Calculated properties

compound; system; functional; remark; isotropic ¹⁷O hyperfine constant a_iso [MHz]; smallest-magnitude ¹⁷O A-tensor principal component [MHz]; ¹⁷O HFC tensor principal value of intermediate magnitude [MHz]; principal ¹⁷O hyperfine coupling constant of largest magnitude [MHz]
a-In-Ga-O (cation ratio In:Ga = 1:5); "O atom (neighbours Ga at 1.88 Å (which has 4 O), Ga at 2.00 Å (4 O), Ga at 2.01 Å (4 O); 1.76 Å from the defect) at an O vacancy holding one H (charge 0; as H on metal; the missing O was bonded to 3 Ga; nearest metals Ga at 1.7 Å, Ga at 1.9 Å, Ga at 2.2 Å, In at 3.1 Å and Ga at 3.4 Å)"; LAK on r2SCAN geometries; "not checked against measurements; a learned potential made the glass; this form is never the stable one in HSE06"; -109; -96.0; -96.0; -134
amorphous form of InGaZnO4; "O atom (neighbours Ga at 1.89 Å (which has 4 O), Zn at 1.98 Å (4 O), Zn at 2.15 Å (5 O); H at 2.23 Å; 2.23 Å from the defect) with the most spin in its sphere at interstitial H (charge 0; as H on metal; nearest metals Zn at 1.7 Å, Ga at 2.2 Å, Zn at 2.8 Å, Ga at 2.8 Å and Ga at 3.0 Å)"; r2SCAN; "a learned potential made the glass; this form is never the stable one in HSE06"; -52.0; -9.0; -9.0; -139
a-Ga-Zn-O (cation ratio Ga:Zn = 1:2); "O atom (neighbours Ga at 1.83 Å (which has 3 O), Zn at 1.93 Å (4 O), Zn at 1.96 Å (4 O); 2.92 Å from the defect) at an O vacancy (charge +1; the missing O was bonded to 1 Ga and 3 Zn; nearest metals Ga at 2.0 Å, Zn at 2.2 Å, Zn at 2.3 Å, Zn at 2.7 Å and Zn at 3.3 Å)"; r2SCAN; "not checked against measurements; a learned potential made the glass; this form is never the stable one in HSE06"; -62.9; -46.9; -47.5; -94.3
a-Ga-Zn-O (cation ratio Ga:Zn = 1:1); "O atom (neighbours Ga at 1.90 Å (which has 4 O), Zn at 1.95 Å (3 O), Zn at 2.03 Å (4 O), Zn at 2.14 Å (4 O); 3.86 Å from the defect) at an O vacancy holding one H (charge 0; as H on metal; the missing O was bonded to 2 Ga and 1 Zn; nearest metals Ga at 1.6 Å, Ga at 1.9 Å, Zn at 2.5 Å, Zn at 3.0 Å and Zn at 3.3 Å)"; r2SCAN; "not checked against measurements; a learned potential made the glass; this form is never the stable one in HSE06"; -27.6; -18.8; -18.9; -45.1
a-Ga-Zn-O (cation ratio Ga:Zn = 2:1); "O atom (neighbours Ga at 1.86 Å (which has 4 O), Ga at 1.88 Å (4 O), Ga at 2.01 Å (4 O); 2.49 Å from the defect) at an O vacancy (charge +1; the missing O was bonded to 3 Ga; nearest metals Ga at 1.8 Å, Ga at 1.9 Å, Ga at 2.7 Å, Ga at 3.4 Å and Zn at 3.4 Å)"; r2SCAN; "not checked against measurements; a learned potential made the glass; this form is never the stable one in HSE06"; -66.9; -60.6; -60.7; -79.3
a-In-Ga-O (cation ratio In:Ga = 1:1); "O atom (neighbours Ga at 1.94 Å (which has 5 O), In at 2.10 Å (4 O), In at 2.24 Å (6 O), In at 2.27 Å (6 O); 3.38 Å from the defect) at an O vacancy (charge +1; the missing O was bonded to 1 In and 2 Ga; nearest metals Ga at 1.7 Å, In at 1.9 Å, Ga at 2.5 Å, Ga at 3.3 Å and In at 3.4 Å)"; LAK on r2SCAN geometries; "not checked against measurements; a learned potential made the glass; this form is never the stable one in HSE06"; -24.1; -15.1; -15.2; -42.1
a-InGaZnO (In:Ga:Zn = 1:1:2); "O atom (neighbours Zn at 1.82 Å (which has 3 O), Zn at 1.91 Å (4 O), In at 2.06 Å (5 O); 3.4 Å from the defect) at an O vacancy (charge +1; the missing O was bonded to 1 In and 3 Zn; nearest metals Zn at 1.9 Å, In at 1.9 Å, Zn at 2.3 Å, Zn at 2.5 Å and Zn at 3.5 Å)"; r2SCAN; "not checked against measurements; a learned potential made the glass; this form is never the stable one in HSE06"; -36.9; -21.0; -21.3; -68.3
a-In-Ga-O (cation ratio In:Ga = 1:2); "O atom (neighbours Ga at 1.81 Å (which has 3 O), Ga at 1.98 Å (6 O), In at 2.02 Å (6 O); 3.26 Å from the defect) at an O vacancy (charge +1; the missing O was bonded to 2 In and 1 Ga; nearest metals Ga at 1.9 Å, In at 2.1 Å, In at 2.7 Å, Ga at 3.5 Å and Ga at 3.5 Å)"; r2SCAN; "not checked against measurements; a learned potential made the glass; this form is never the stable one in HSE06"; -23.7; -11.5; -12.0; -47.4
amorphous In-Ga-Zn oxide (In:Ga:Zn = 1:3:6); "O atom (neighbours Ga at 1.86 Å (which has 4 O), Ga at 1.91 Å (3 O), Zn at 1.92 Å (4 O); 3.08 Å from the defect) at an O vacancy holding one H (charge 0; as H on metal; the missing O was bonded to 1 Ga and 3 Zn; nearest metals Ga at 1.8 Å, Zn at 1.9 Å, Zn at 2.4 Å, Zn at 2.7 Å and Ga at 2.9 Å)"; HSE06 on r2SCAN geometries; "not checked against measurements; a learned potential made the glass; it may ionize in a larger cell; this form is never the stable one in HSE06"; -124; -110; -111; -151